DFT results

When Ga$_{2}$LaGe$_{2}$ in #164 is calculated with r²SCAN+D3(BJ), the density of states N(E) averaged over approximately E$_{F}$ ± 0.4 eV is 0.307 states/eV per atom. When Co substituting for Ni (12-fold site) in TiNi5Si in P4/mmm (1 in 20) is calculated with LDA (remark: doubtful: it includes the strain energy of another functional's geometry), the substitution energy E$_{sub}$ is 0.04 eV. We ran r²SCAN on a vanadium-for-silicon substitution (site 2 of 3) in orthorhombic barium disilicide in #62 (sublattice concentration 1/16) and found that its a is 8.936 Å, its lattice parameter b is 6.834 Å, its cell parameter along the c axis is 11.57 Å, its average nearest-neighbor distance at the 3-coordinate dopant site is 2.614 Å and its change in average atomic volume is -0.291 %. When a platinum-for-boron substitution ($\mathrm{Pt_{B}}$) in cubic boron arsenide (sublattice concentration 1/27) is calculated with r²SCAN (remark: doubtful), the net spin magnetic moment per cell is 0.184 μB and the largest atomic spin magnetic moment is 0.033 μB. When MoVTaC$_{2}$ in #160 is calculated with PBEsol, the lowest zone-center optical phonon frequency (negative if imaginary) is 113.1 cm⁻¹. We ran PET-MAD-S 1.6 (machine-learned potential) on the ScCaSe$_{2}$(11$\bar{2}$0) surface in #166 (d$_{slab}$ = 7.9 Å) and found that its surface energy per unit area is 0.90 J/m^2. We ran SevenNet-l3i5 (machine-learned potential) on a tin-for-palladium substitution ($\mathrm{Sn_{Pd}}$) (next to 2 Pd and 8 Ti) in Pd$_{5}$Ti$_{3}$ in #123 (sublattice concentration 1/20) and found that its substitution energy E$_{sub}$ is 0.40 eV. When a silicon-for-oxygen substitution ($\mathrm{Si_{O}}$) (next to 2 Mo and 1 Zn) in Mo$_{3}$Zn$_{2}$O$_{8}$ in #186 (sublattice concentration 1/16) is calculated with HSE06, the calculated occupied-unoccupied gap is 0.000 eV. When a neutral Hf vacancy in HfNi6Sn in P4/mmm (32-atom cell) is calculated with r²SCAN, the density of states N(E) averaged over approximately E$_{F}$ ± 0.4 eV is 0.670 states/eV per atom, the spin polarization near the Fermi level is -35.83 %, the net spin magnetic moment per cell is 3.417 μB and the largest atomic spin magnetic moment is 0.286 μB. We ran PBEsol on a niobium-for-gallium substitution ($\mathrm{Nb_{Ga}}$) in 3R-copper gallium oxide (doped with 25% niobium) and found that its a is 3.068 Å, its cell parameter along the c axis is 17.00 Å, its average nearest-neighbor distance at the 6-coordinate dopant site is 2.094 Å and its change in average atomic volume is 6.001 %. When SbTeSe in #12 is calculated with PBEsol (remark: without LO-TO splitting), the highest optical phonon frequency at Γ is 211 cm⁻¹. We ran HSE06 on a manganese-for-iridium substitution ($\mathrm{Mn_{Ir}}$) in Al$_{6}$Cu$_{2}$CoIr in #156 (sublattice concentration 1/4) and found that its density of states N(E) averaged over approximately E$_{F}$ ± 0.4 eV is 0.259 states/eV per atom. When the W$_{2}$Nb(10$\bar{1}$0) surface in #164 (d$_{slab}$ = 3.9 Å) is calculated with r²SCAN, the vacuum work function is 4.37 eV. When a neutral tungsten antisite on the germanium site ($\mathrm{W_{Ge}}$) (next to 4 Mo, 5 Si and 1 W) in MoW$_{2}$Ge$_{2}$Si$_{4}$ in #107 (pure-element reservoirs, 36-atom supercell) is calculated with HSE06 (remark: doubtful: it includes the strain energy of another functional's geometry), the ΔE$_{f}$ is 3.30 eV. When the ZnTi$_{2}$Ge$_{3}$(110) surface in #38 (d$_{slab}$ = 7.7 Å) is calculated with HSE06 (remark: doubtful: it includes the strain energy of another functional's geometry), the surface energy per unit area is 1.28 J/m^2. When the ZrHf$_{2}$Sc$_{8}$(001) surface in #2 (d$_{slab}$ = 13.7 Å) is calculated with PBEsol, the vacuum work function is 3.15 eV.